Computed values

At the rigid-ion Morse (force field) level, Sr4TiSnO8 (C2/m) (remark: doubtful: the cell and its end members may not have kept one structure) shows an energy of mixing from Sr2SnO4 and Sr2TiO4 in the Cmce structure of -1.805 meV/atom.